Simulation summary

With PBE+D3(BJ), we obtain for a nanosheet of Bi4S3Se3 in C2/m, #12 (1 ML) a formation enthalpy of -0.36 eV/atom.
Calculations on SrCuMnAs2 in I-4m2, #119 with DFT (PBEsol) yield a formation enthalpy of -0.55 eV/atom.
With MACE-MPA-0+D3(BJ) (machine-learned potential), we obtain for In2Ga3AlSb6 in Cm, #8 a formation enthalpy of -0.09 eV/atom.
Calculations on Cs4SnGeICl11 in Cm, #8 with DFT (PBEsol) yield a formation enthalpy of -1.51 eV/atom.
With PET-OMat-S (machine-learned potential), we obtain for CdSb in Pbca, #61 a formation enthalpy of -0.04 eV/atom. Measurements on CdSb (Pbca) find a formation enthalpy of -14.39 kJ/mol.
With MACE-MPA-0 (machine-learned potential), we obtain for Fe3W in Fm-3m, #225 a formation enthalpy of 0.07 eV/atom.
With DFT-LDA, we obtain for CdIrO3 in Cmcm, #63 (remark: doubtful: it includes the strain energy of another functional's geometry) a formation enthalpy of -1.04 eV/atom.
With PET-OMAD-S (machine-learned potential), we obtain for wurtzite InAs in P6_3mc, #186 a formation enthalpy of -0.19 eV/atom. As measured, InAs (zincblende, F-43m) has a formation enthalpy of -57.7 kJ/mol (300 K).
Calculations on YCrO3 in Pnma, #62 with DFT (PBEsol) (remark: not the ground state) yield a formation enthalpy of -2.89 eV/atom.
With DFT-LDA, we obtain for Ni7PtGeSi3 in Pm, #6 a formation enthalpy of -0.57 eV/atom.
Calculations on CsAsO2 in Pbcm, #57 with PBE+D3(BJ) yield a formation enthalpy of -1.53 eV/atom.
Calculations on K2Zn6O7 in P42/mnm with TPSS (remark: doubtful: it includes the strain energy of another functional's geometry) yield a formation enthalpy of -1.41 eV/atom.